Simulation summary

HfTiNbAu [P4mm]; DFT-HSE06; density of states within about 0.2 eV of the Fermi level 0.763 states/eV per atom; mean Fermi velocity 4.747 10⁵ m/s
Nb3Zn2 [I4/mmm]; DFT-r2SCAN; density of states within about 0.2 eV of the Fermi level 0.733 states/eV per atom; Drude plasma energy (mean over directions) 4.350 eV; Drude plasma energy (in the basal plane) 4.417 eV; Drude plasma energy (along c) 4.213 eV; resistivity times mean free path, ρλ (mean over directions) 11.37 10⁻¹⁶ Ω m²; resistivity times mean free path, ρλ (in the basal plane) 10.76 10⁻¹⁶ Ω m²
In3BN4 [P-43m], at 6 GPa; DFT-PBEsol; density of states within about 0.2 eV of the Fermi level 0.039 states/eV per atom
ZrPdGa [P-6m2], on the lattice of NbPdGa; DFT-r2SCAN (remark: doubtful); density of states within about 0.2 eV of the Fermi level 0.484 states/eV per atom
InBPAs [Pmm2]; DFT-PBEsol; density of states within about 0.2 eV of the Fermi level 0.105 states/eV per atom; shear modulus (Hill average) 41.03 GPa; Young's modulus (Hill average) 106.8 GPa; Poisson's ratio (Hill average) 0.301; Vickers hardness (empirical estimate) 6.195 GPa; longitudinal speed of sound in a polycrystal 5.301 km/s
Sc3GeTe2 [P-3m1], on the lattice of Y3GeTe2; AM05; density of states within about 0.2 eV of the Fermi level 0.554 states/eV per atom
RuPt2Au [P4/mmm]; DFT (LDA); density of states within about 0.2 eV of the Fermi level 1.125 states/eV per atom; mean Fermi velocity 3.422 10⁵ m/s
SrCuZn2In [Imm2], on the lattice of SrAgZn2In; DFT-PBEsol; density of states within about 0.2 eV of the Fermi level 0.559 states/eV per atom; Drude plasma energy (mean over directions) 6.196 eV; resistivity times mean free path, ρλ (mean over directions) 10.12 10⁻¹⁶ Ω m²
LuPd2Ga2 [I4/mmm]; WC; density of states within about 0.2 eV of the Fermi level 0.605 states/eV per atom
CuGaAl [P4/nmm]; DFT-PBEsol; density of states within about 0.2 eV of the Fermi level 0.284 states/eV per atom; shear modulus (Hill average) 49.72 GPa; Young's modulus (Hill average) 127.7 GPa; elastic constant C11 170.1 GPa; elastic constant C12 51.10 GPa; elastic constant C13 69.75 GPa
HfW2C3 [P-3m1]; BEEF-vdW; density of states within about 0.2 eV of the Fermi level 0.462 states/eV per atom
HfAuAl [P-62m]; DFT-PBEsol; density of states within about 0.2 eV of the Fermi level 0.362 states/eV per atom; energy relative to the F-43m structure -68.41 meV/atom
Pt2Ge [P63/mmc], on the lattice of Ni2Ge; r²SCAN+rVV10; density of states within about 0.2 eV of the Fermi level 0.343 states/eV per atom
Ag2CuSiTe4 [I-42m], +3% uniaxial strain along [001], other dimensions held; r²SCAN+SOC; density of states within about 0.2 eV of the Fermi level 0.458 states/eV per atom; energy relative to the unstrained cell 5.507 meV/atom; uniaxial stress, positive in tension 2.011 GPa
HfFe5 [Cmmm]; revTPSS; density of states within about 0.2 eV of the Fermi level 0.620 states/eV per atom; spin polarisation near the Fermi level -34.36 %; largest spin moment on one atom 2.385 μB
Mn4HgSeTe4 [I-4]; PBEsol+SOC (remark: not the ground state); density of states within about 0.2 eV of the Fermi level 0.246 states/eV per atom; largest spin moment on one atom 4.326 μB; largest orbital moment on one atom, in size 0.021 μB
Pd2PtAl [P4/mmm]; DFT-PBEsol; density of states within about 0.2 eV of the Fermi level 0.482 states/eV per atom; mean Fermi velocity 6.172 10⁵ m/s; shear modulus (Hill average) 66.82 GPa; Young's modulus (Hill average) 181.2 GPa; elastic constant C11 294.5 GPa; elastic constant C12 139.2 GPa
Zr3Se2 [I4/mmm]; DFT-HSE06; density of states within about 0.2 eV of the Fermi level 0.267 states/eV per atom
MgCu3B [Pm-3m], on the lattice of MgNi3B; DFT (LDA); density of states within about 0.2 eV of the Fermi level 0.296 states/eV per atom
V2Nb2CN3 [P4mm], on the lattice of Ti2Nb2CN3; OFR2; density of states within about 0.2 eV of the Fermi level 0.766 states/eV per atom
PdCd [Pm-3m], on the lattice of PdIn; TM; density of states within about 0.2 eV of the Fermi level 0.416 states/eV per atom
WRuIr2 [P4/mmm]; DFT-PBEsol; density of states within about 0.2 eV of the Fermi level 0.505 states/eV per atom; mean Fermi velocity 5.423 10⁵ m/s; shear modulus (Hill average) 237.2 GPa; Young's modulus (Hill average) 587.0 GPa; elastic constant C11 601.0 GPa; elastic constant C12 265.9 GPa
CaCu2GeSi [I4mm]; r²SCAN+D3(BJ)-ATM; density of states within about 0.2 eV of the Fermi level 0.290 states/eV per atom
ordered Ta0.5Nb0.5P [Pmm2]; r²SCAN-L; density of states within about 0.2 eV of the Fermi level 0.106 states/eV per atom
Ca6InGaO2 [Fm-3m], at 1 GPa; WC; density of states within about 0.2 eV of the Fermi level 0.739 states/eV per atom
CoPtW2P4 [P-3m1], on the lattice of CoNiW2P4; DFT-PBEsol; density of states within about 0.2 eV of the Fermi level 0.284 states/eV per atom
CaAuCuSi2 [I-4m2]; DFT-HSE06; density of states within about 0.2 eV of the Fermi level 0.252 states/eV per atom; shear modulus (Hill average) 49.05 GPa; Young's modulus (Hill average) 126.2 GPa; elastic constant C11 168.0 GPa; elastic constant C12 37.80 GPa; elastic constant C13 73.47 GPa
Hf2NbVN2 [Pm]; DFT-PBEsol; density of states within about 0.2 eV of the Fermi level 0.419 states/eV per atom; shear modulus (Hill average) 122.8 GPa; Young's modulus (Hill average) 311.5 GPa; Drude plasma energy (mean over directions) 2.668 eV; resistivity times mean free path, ρλ (mean over directions) 23.33 10⁻¹⁶ Ω m²; Poisson's ratio (Hill average) 0.269
TaNiSi [P-62m], on the lattice of ZrNiSi; HSE12s+SOC; density of states within about 0.2 eV of the Fermi level 0.554 states/eV per atom
CoNi2 [I4/mmm]; mBEEF; density of states within about 0.2 eV of the Fermi level 0.741 states/eV per atom; mean Fermi velocity 4.049 10⁵ m/s; spin polarisation near the Fermi level -60.04 %; largest spin moment on one atom 1.918 μB
Sc2AsO2 [I4/mmm]; DFT-r2SCAN; density of states within about 0.2 eV of the Fermi level 0.127 states/eV per atom; shear modulus (Hill average) 28.13 GPa; Young's modulus (Hill average) 76.95 GPa; elastic constant C11 185.8 GPa; elastic constant C12 99.70 GPa; elastic constant C13 35.80 GPa
V2Fe [Cmcm]; HSE12s; density of states within about 0.2 eV of the Fermi level 0.441 states/eV per atom